LAK on r²SCAN geometries gives an O atom (bonded to 1 In, 1 Ga and 1 Zn; 2.99 Å from the defect) at interstitial H (charge -1; as H on metal; nearest metals In at 1.7 Å, Zn at 2.2 Å, Ga at 3.0 Å, In at 3.1 Å and In at 3.5 Å) in a-InGaZnO (In:Ga:Zn = 10:1:1) (remark: such values missed their lab check; a learned potential made the glass; usually not the lowest form at this charge; includes a lasting rearrangement of the glass; the sign means little, as η is near 1) a quadrupole coupling C_Q of ¹⁷O of 4.29 MHz.
optB88-vdW//rev-vdW-DF2 gives CH3 adsorbed on Rh(211) precovered with 1.7 acac per nm² (1.78 nm² cell, acac: acetylacetonate) (remark: the same calculation in rev-vdW-DF2 missed its lab check on clean surfaces) an adsorption energy (negative if bound) of -2.35 eV.
transition-state theory on r²SCAN+rVV10 with PBEsol's prefactor gives a single adsorbed manganese atom on (111)-oriented platinum strained 1.5% in biaxial tension (remark: not checked against measurements; the slab's magnetism may be an artefact; only a scale, as the barrier is under 3 kT) a rate per path of hopping in the easiest direction (400 °C) of 2e+11 s⁻¹.
r²SCAN on HSE06 geometries predicts that a substitutional Cr impurity at the Si site in sinoite (disilicon dinitride oxide) (charge -2, spin 2, about C1 symmetry, nucleus: Si with 1 O at 1.64 Å and 3 N at 1.65 to 1.74 Å, 2.97 Å from the atom with the most spin) has a net spin on the atom (in its Voronoi cell) of 0.017 electrons.
PBEsol ΔSCF on HSE06 geometries predicts that an O atom (bonded to 3 Hf at 1.99 to 2.19 Å; 2.8 Å from the defect's centre; 2.9 Å into the amorphous HfO2 from the SiO2/HfO2 interface nearest the channel's upper face) at an O vacancy (charge 0; 4.5 Å into the amorphous HfO2 from the SiO2/HfO2 interface nearest the channel's upper face) in a stack of HfO2 on Si(001) with an interfacial SiO2 layer (remark: atoms' shifts narrowly missed their lab check; one small model of the interface; a final state kept from drawing electrons into an empty level; includes this model's interface dipole) has a core-level O 1s binding-energy shift (relative to the mean line inside the amorphous SiO2 on the channel's upper face without the defect) of -1.43 eV, an initial-state part of the O 1s shift (relative to the mean line inside the amorphous SiO2 on the channel's upper face without the defect) of -0.12 eV and a final-state (screening) part of the O 1s shift (relative to the mean line inside the amorphous SiO2 on the channel's upper face without the defect) of -1.31 eV.
LDA gives Hf0.5Zr0.5O2 with the monoclinic P21/c structure and dual cation substitution by Si (3.12%) and Ce (3.12%) (fully relaxed, single Hf15Zr15SiCeO64 SQS) a mean static permittivity (at fixed strain) of 18.5, a lowest principal static permittivity (at fixed strain) of 15.6, a middle principal static permittivity (at fixed strain) of 18.8 and a highest principal static permittivity (at fixed strain) of 20.9.
HSE06 gives N on O's site near the interface of amorphous Al2O3 on amorphous InGaZnO4 (0.2 Å into the amorphous InGaZnO4 from interface 1) (remark: one site in one model; shallow levels aren't counted; includes a wider rearrangement of the stack; a more oxidized form may be more stable; its depth differs with its charge) a stable charge with the Fermi level at the VBM of amorphous InGaZnO4 of 5 e.
r²SCAN+rVV10 predicts that the removal of one surface atom as CO2(g) on 4H-polytype SiC(000-1) with a single H on each top C atom, after it has adsorbed 12.2 O per nm² (0.98 nm^2 surface supercell) (remark: not checked against measurements; a rebuilt layer, which a real surface needn't reach; an upper bound; on the hexagonally stacked one of this polytype's two terraces) has a removal energy (at the easiest site found, with any ligands taken from the surface) of 9.37 eV.
transition-state theory on rev-vdW-DF2//r²SCAN+rVV10 gives the reaction PH2C(CH3)3(g) → PHC(CH3)3* + H* (dissociative adsorption; PHC(CH3)3 goes to the Ge rest atom and H to the Ge adatom) at an adatom and the nearest rest atom (bare Ge and bare Ge) on clean Ge(111)-(2×2) adatom reconstruction (periodic surface cell, 1.66 nm²) (remark: r2SCAN+rVV10 missed its lab check on barriers) a log10 of the rate constant of crossing the barrier in s⁻¹ (from the adsorbed state, 300 °C) of 9.7, a log10 of the rate constant of crossing the barrier in s⁻¹ (from the adsorbed state, 400 °C) of 10.2 and a log10 of the rate constant of crossing the barrier in s⁻¹ (from the adsorbed state, 500 °C) of 10.5.
optB88-vdW//rev-vdW-DF2 gives the reaction H2* → 2 H* on Ni/Si-terminated NiSi(111) precovered with 6.9 Cl per nm² (1.16 nm² cell) (remark: the same calculation in rev-vdW-DF2 missed its lab check on clean surfaces' barriers; DFT didn't follow the whole path; it binds differently on the clean surface) an energy of the transition state less that on the clean surface, both relative to the gas of 0.44 eV.
RPBE//r²SCAN+rVV10 gives the reaction 1/2 Cl2(g) → Cl(surface) on initially clean Pd(100) after adsorption of 13.2 Cl atoms per nm² (1.21 nm^2 surface supercell) (remark: r2SCAN+rVV10 missed its lab check; a rebuilt layer, which a real surface needn't reach; its electronic state is in doubt; r2SCAN+rVV10's magnetism here may be an artefact) a mean reaction energy (from zero up to this coverage) of -0.79 eV and a mean reaction energy (from 9.9 per nm² up to this coverage) of -0.81 eV.
r²SCAN predicts that an O vacancy near the interface of Al2O3 on As-terminated In0.5Ga0.5As(001) (1.8 Å into the amorphous Al2O3 from interface 1, the upper As-terminated (001) face of In0.5Ga0.5As against Al2O3, total charge +2, reaction: H in the O vacancy + H on a nearby anion → the vacancy + H2) (remark: one path at one site in one model; the H2 is bound to the site; not checked against measurements) has a reverse barrier of 0.32 eV.
PBEsol on HSE06 geometries gives the H–P complex (H_i–P_Si) in zircon (ZrSiO4) (charge -1, spin 1/2, about C1 symmetry, nucleus: O with 1 Si at 1.61 Å and 2 Zr at 2.19 to 2.23 Å, 2.23 Å from the atom with the most spin) (remark: this charge is never the stable one; the sign means little, as η is near 1) a quadrupole coupling eQVzz/h of ¹⁷O of -2.49 MHz.
PW6B95-D3(BJ)//ωB97X-D3(BJ) gives the pre-reaction complex of the gas-phase protolysis RhF6 + CH3OH → Rh(CH3O)F5 + HF (S = 3/2) (remark: not checked against measurements) an enthalpy at 298 K relative to the separated reactants of -131.9 kJ/mol.
RPBE//r²SCAN+rVV10 gives the reaction TiCl4 → TiCl3* + Cl* (dissociative adsorption) on bare AlN film surface, (10-10) orientation (periodic surface cell, 0.93 nm²) (remark: not checked against measurements; other bonds change too) a reaction energy (from the separated reactants to the product) of -2.54 eV.
r²SCAN+rVV10 on rev-vdW-DF2 geometries predicts that an ordered monolayer of the carboxylic acid C7H6O2 (R-COOH → RCOO* + H*, R = phenyl, H* on a surface anion) on bare GaN(10-10) (remark: not checked against measurements; a small difference, which magnifies errors) has a reaction energy per added molecule (on going from 2.43 to 3.04 per nm², negative if favourable) of -4.2 eV and a reaction energy per added molecule (on going from 3.04 to 4.06 per nm², negative if favourable) of -2.7 eV.